DFT results

We ran DFT-r2SCAN on Sc2Ta2AlC2Cl [#194] and found that its ρ is 7.58 g cm⁻³, its energy relative to the most stable decomposition products is 65 meV per atom, its cohesion energy is 6.49 eV per atom and its DOS at EF is 0.23 per eV per atom.
We ran DFT-PBEsol on HfZrGe2O8 [I-4] and found that its formation energy is -2.7 eV per atom.
We ran DFT-HSE06 on Sr2AlCrO5 [#46] and found that its calculated energy band gap is 3.7 eV.
We ran DFT-HSE06 on Ni(C4H6N8)(N3)2 [P-1] and found that its calculated energy band gap is 4.1 eV.
When Y2Te3 (yttrium(III) telluride) [#12] is calculated with r²SCAN+rVV10, the total magnetic moment per atom is 0.0 μB per atom.
We ran DFT-r2SCAN on the (221) surface of Si2ON2 [Cmc21] (remark: may be polar) and found that its surface formation energy is 2.6 J/m2.
When Cu3VO4 (copper(I) vanadate) [#121] (compare: mixture) is calculated with RPBE against the same mixture relaxed again, the E_RPBE(compound) − E_RPBE(competing-phase mixture) is 105 meV per atom.
We ran DFT-r2SCAN on LuInF6 [#31] and found that its ρ is 7.26 g cm⁻³, its energy relative to the most stable decomposition products is 10 meV per atom and its cohesion energy is 5.09 eV per atom.
We ran DFT-r2SCAN on Cs2SrCaI6 [#14] and found that its formation energy is -1.9 eV per atom.
When CdSb2O6 [#162] is calculated with the study of doping limits (r²SCAN, against HSE06's band edges), the p-type doping limit above the VBM is 1.66 eV and the n-type Fermi-level limit below EC is -1.17 eV.
When Ru3Ga [#12] is calculated with DFT-r2SCAN, the bulk modulus is 269 GPa.
We ran DFT-r2SCAN on ZrMnSi [#62] and found that its mean atomic volume is 16 Å³/atom.